Calculated properties

[HSE06] N substituting for O near the a-Al2O3/a-InGa3Zn2O8 interface, 0.7 Å deep in the a-Al2O3 layer measured from interface 1, bonded to 3 Al (remark: one site in one model; a metastable level; the glass itself may hold the carrier; a lower electronic state wasn't relaxed; includes a wider rearrangement of the stack; its depth differs with its charge; this method missed its lab check; includes rebonding): vertical transition level relative to the a-InGa3Zn2O8 valence band maximum, q = +3 → +2 = 3.12 eV, lattice relaxation energy following the vertical +3 → +2 transition = 2.39 eV, offset ΔQ of the potential energy minima in the configuration coordinate diagram, +3/+2 = 11.9 amu^½ Å
[HSE06] N substituting for O near the a-HfO2/a-InGa3Zn2O8 interface, 1.1 Å deep in the a-HfO2 layer measured from interface 1, bonded to 3 Hf (remark: one site in one model; a metastable level; includes a wider rearrangement of the stack; not converged with the cell's size; this method missed its lab check; includes rebonding): vertical transition level relative to the a-InGa3Zn2O8 valence band maximum, q = +2 → +1 = 4.05 eV, lattice relaxation energy following the vertical +2 → +1 transition = 1.65 eV, vertical transition level relative to the a-InGa3Zn2O8 valence band maximum, q = +1 → +2 = 0.70 eV, lattice relaxation energy following the vertical +1 → +2 transition = 1.71 eV, offset ΔQ of the potential energy minima in the configuration coordinate diagram, +2/+1 = 20.4 amu^½ Å